Simulation summary

compound; space group; system; method; substitution energy [eV]
Mo2CrMn3; R-3m; vanadium incorporated on the Cr sublattice, substitution level 1/4; DFT (PBEsol); -0.16